Calculated properties

Within r2SCAN, Hf replacing Ba in rhombohedral BaTiO3 (R3m) is found to have a minimum Hf–O interatomic distance in charge state +2 of 2.02 Å and an off-center displacement of Hf (charge state +2) of 0.86 Å.